Computed values

DFT-r2SCAN predicts that a Mg–O defect pair (Mg_Zn–Oᵢ) in indium gallium zinc oxide (InGaZnO₄) [P2/m] (Ga and Zn ordered in rows, charge +2, C1 symmetry, atom: the defect's Mg, with 6 O as neighbours) has a largest principal self-force constant with all other atoms frozen of 19.5 eV/Å², an on-site force constant along the intermediate principal axis (all other atoms fixed) of 16.8 eV/Å² and a minimum principal value of the onsite force-constant tensor Φii (all other atoms clamped) of 11.6 eV/Å².
r2SCAN+rVV10//rev-vdW-DF2 predicts that the reaction Ru(EtCp)2(g) + 5 H2(g) → Ru(s) + 7 C2H4(g) (remark: this method missed its lab check, putting depositions too far uphill) has a reaction energy from total electronic energies of 2.46 eV, a ΔrG at 200 °C, pi = 1 bar for every gas of 1.15 eV, a ΔrG at 300 °C, pi = 1 bar for every gas of 0.77 eV and a ΔrG at 400 °C, pi = 1 bar for every gas of 0.42 eV.
DFT-HSE06 predicts that substitutional S on the O site (S_O) in alpha-quartz SiO₂ has a no-phonon line energy for electron trapping by the defect in charge state +1 of 6.28 eV, a dFC (electron capture, initial charge state +1) of 1.09 eV, a mean phonon energy Eph for capture of an electron by the +1 charge state of 89 meV, a lower bound on the electron–phonon coupling strength (Huang–Rhys S) for electron capture at defect charge +1 of 12.2, a classical NMP barrier (e⁻ capture, initial charge state +1) of 6.21 eV and a PL peak position for radiative electron capture by the +1 charge state of 5.19 eV.
RPBE//rev-vdW-DF2 gives the dissociation of adsorbed MoO₂Cl into adsorbed MoOCl and O on Mo(321) a forward barrier Ea,fwd, referenced to the adsorbed reactant of 0.32 eV.
r2SCAN on r2SCAN+rVV10 geometries gives a free-standing (011) slab of polar orthorhombic (Pca21) HfO₂ with 8 cation layers (polar axis c, with 2 H2O taken up on each face and 1 × (H⁺ taken off on the positive face and H⁺ added on the negative face) per 37 Å² cell) (remark: not checked against measurements; rough, as the bare film leaves this phase) a H₂O uptake energy per cell with respect to the clean slab (negative values favor uptake) of -5.651 eV.